r2SCAN ΔSCF gives an O atom (neighbours Ga at 1.87 Å (which has 4 O), In at 2.09 Å (6 O), In at 2.12 Å (5 O)) in amorphous InGaZnO4 of low density (4.75 g/cm³) (defect-free, quenched sample 5) (remark: not checked against measurements; a learned potential made the glass) an O 1s core-level shift (CLS) from the mean O binding energy in the pristine film of -0.44 eV.
r2SCAN ΔSCF gives an O atom (neighbours Ga at 1.87 Å (which has 5 O), Zn at 1.92 Å (4 O), In at 2.04 Å (5 O); 2.71 Å from the defect) at an O vacancy (charge 0; the missing O was bonded to 1 In and 2 Ga; nearest metals In at 1.6 Å, Ga at 1.7 Å, Ga at 2.1 Å, Ga at 3.5 Å and Ga at 3.7 Å) in amorphous mixed oxide of indium, gallium and zinc in the atomic proportions 1:2:1 (remark: not checked against measurements; a learned potential made the glass) an O 1s core-level shift (CLS) from the mean O binding energy in the pristine film of -0.64 eV.
r2SCAN ΔSCF on HSE06 geometries predicts that an O atom (bonded to 2 Al at 1.72 to 1.83 Å and 1 Zn at 1.92 Å; 0.6 Å into the amorphous Al2O3 from the interface) in a stack of all-amorphous Al2O3-on-In3GaZn2O8 stack (remark: atoms' shifts narrowly missed their lab check; one small model of the interface; includes this model's interface dipole) has a ΔEB(O 1s) referenced to the average line position inside the a-In3GaZn2O8 layer of 0.47 eV.
HSE06 ΔSCF on r2SCAN geometries gives Sc substituting for In (Sc_In) in bixbyite In2O3 (charge 0, on the In site with 6 O at 2.13 to 2.23 Å, atom: O with 3 In at 2.13 to 2.20 Å and 1 Sc at 2.20 Å, 2.2 Å from the defect) (remark: such values missed their lab check) a ΔBE(O 1s) vs. defect-free bulk of -0.11 eV.
r2SCAN ΔSCF on HSE06 geometries predicts that an O atom (bonded to 5 Y at 2.17 to 2.79 Å; 5.0 Å into the amorphous Y2O3 from the interface) in a stack of all-amorphous Y2O3-on-SiO2 stack (remark: atoms' shifts narrowly missed their lab check; one small model of the interface) has a ΔEB(O 1s) referenced to the average line position inside the a-Y2O3 layer of 0.29 eV.
r2SCAN ΔSCF gives an O atom (neighbours Ga at 1.89 Å (which has 5 O), Ga at 1.93 Å (5 O), In at 2.05 Å (4 O); 3.0 Å from the defect) at an O vacancy holding two H (charge 0; as two H on metals; the missing O was bonded to 1 In and 2 Ga; nearest metals Ga at 1.9 Å, In at 2.4 Å, In at 3.1 Å, Ga at 3.3 Å and Ga at 3.4 Å) in amorphous indium-gallium oxide (1:2 In:Ga) (remark: not checked against measurements; a learned potential made the glass; includes a lasting rearrangement of the glass) an O 1s core-level shift (CLS) from the mean O binding energy in the pristine film of -0.69 eV.
HSE06 ΔSCF on r2SCAN geometries gives an O atom (neighbours In at 2.07 Å (which has 5 O), In at 2.11 Å (5 O), In at 2.18 Å (6 O)) in amorphous mixed oxide of indium, gallium and zinc in the atomic proportions 2:1:1 (defect-free, quenched sample 1) (remark: not checked against measurements; a learned potential made the glass) an O 1s core-level shift (CLS) from the mean O binding energy in the pristine film of -0.48 eV.
LAK ΔSCF on r2SCAN geometries predicts that an O atom (neighbours Ga at 1.85 Å (which has 4 O), Zn at 1.99 Å (5 O), In at 2.19 Å (6 O)) in amorphous mixed oxide of indium, gallium and zinc in the atomic proportions 2:1:2 (defect-free, quenched sample 3) (remark: not checked against measurements; a learned potential made the glass) has an O 1s core-level shift (CLS) from the mean O binding energy in the pristine film of -0.55 eV.
HSE06 ΔSCF on r2SCAN+rVV10 geometries predicts that an O atom (in O2; bonded to O, and to 2 Hf of the surface; O-O 1.40 Å, O-surface Hf 2.19 to 2.30 Å) of reacted O3 (split into O2 (on Hf) and O (on Hf and O)) on bare, unpassivated (001) surface of the monoclinic polymorph of HfO2 (coverage 0.95 per nm²) (remark: not checked against measurements; the surface is metastable, as it has a lower form; other products may be lower; less sure, as electrons probably drifted into a level that the hole pulls down) has a BE(O 1s) − BE(O 1s, O bonded to O in O3 gas) of -3.41 eV.
RPBE ΔSCF on r2SCAN+rVV10 geometries predicts that an O atom (bonded to 2 H, and to Al of the surface) of intact adsorbed H2O on bare Al(111) (coverage 0.91 per nm²) (remark: not checked against measurements) has a work-function-corrected O 1s binding energy shift vs. O with 2 bonded H neighbours in H2O vapour (Φ of the adsorbate-free surface added) of -1.82 eV.
r2SCAN ΔSCF on r2SCAN+rVV10 geometries predicts that an O atom (bonded to H and C, and to Ti of the surface; donating an H bond to N) of intact adsorbed EtOH on bare TiN(100) (coverage 0.86 per nm²) (remark: not checked against measurements; the hole is probably overscreened in this small cell) has a core-level O 1s binding-energy shift (relative to O bonded to H and C in gaseous EtOH, after adding the adsorbate-free surface's work function) of -1.79 eV and a final-state (screening) part of the O 1s shift (relative to O bonded to H and C in gaseous EtOH, after adding the adsorbate-free surface's work function) of -2.90 eV.
HSE06 ΔSCF on r2SCAN+rVV10 geometries predicts that an O atom (in C4H15HfN2O3Si; bonded to Si and Hf; accepting an H bond from O) of the adsorbed product of the step Hf-O-H* + SiH(NMe2)3 → Hf-O-SiH(NMe2)2* + HNMe2 (earlier: HfCl4 binds at O-H and loses Cl as HCl, then H2O replaces the grafted group's Cl with OH, releasing HCl (three times)) on α-cristobalite SiO2(101) slab with single (Q3) silanols at a coverage of 4.9 nm⁻² (coverage 0.61 per nm²) (remark: not checked against measurements; the product may have lower forms) has an O 1s core-level shift with respect to O bound to 2 H atoms in gaseous H2O of -3.16 eV.
PBEsol ΔSCF on HSE06 geometries gives an O atom (bonded to 3 Hf at 2.02 to 2.33 Å; 2.8 Å into the amorphous HfSiO4 from the interface) in a stack of HfSiO4 on Si(001) (remark: atoms' shifts narrowly missed their lab check; one small model of the interface) a ΔEB(O 1s) referenced to the average line position inside the a-HfSiO4 layer of -1.00 eV, an initial-state shift ΔEB of the O 1s level relative to its mean in the interior of the amorphous HfSiO4 of -0.19 eV and a screening contribution to the O 1s binding energy shift relative to the average in the amorphous HfSiO4 interior of -0.81 eV.
r2SCAN ΔSCF on HSE06 geometries predicts that an O atom (bonded to 2 Si at 1.63 Å with an angle of 151°; 3.5 Å from the defect's centre; 0.1 Å into the amorphous SiO2 from the interface) at a Si dangling bond (backed by three Si, a centre of the Pb family) (charge +1; 1.5 Å into the Si from the interface) in a stack of model 2 of the SiO2/Si(110) interface (remark: atoms' shifts narrowly missed their lab check; one small model of the interface) has an O 1s core-level shift (CLS) referenced to the same atom in the defect-free cell of 0.32 eV.
r2SCAN ΔSCF predicts that C on Al's site next to interstitial O in α-Al2O3 (R-3c) (charge +1, atom: O with 1 C at 1.41 Å and 1 O at 1.47 Å, part of the defect) (remark: such values missed their lab check) has a ΔBE(O 1s) vs. defect-free bulk of 2.74 eV, an O 1s initial-state CLS vs. defect-free bulk of 3.29 eV and a final-state contribution to the O 1s core-level shift relative to the perfect crystal of -0.55 eV.
PBEsol ΔSCF on HSE06 geometries predicts that an O atom (bonded to 3 Hf at 2.05 to 2.08 Å; 4.7 Å into the amorphous HfO2 from the interface) in a stack of all-amorphous HfO2-on-SiO2 stack (remark: atoms' shifts narrowly missed their lab check; one small model of the interface) has a ΔEB(O 1s) referenced to the average line position inside the a-HfO2 layer of -0.40 eV, an initial-state shift ΔEB of the O 1s level relative to its mean in the interior of the amorphous HfO2 of -0.40 eV and a screening contribution to the O 1s binding energy shift relative to the average in the amorphous HfO2 interior of 0.00 eV.